Simulation summary

LDA+U predicts that PbBi<sub>2</sub>TiO<sub>6</sub> (R3) ((0001) plane strained biaxially by +1%) has an atomic volume of 15 Å³ per atom.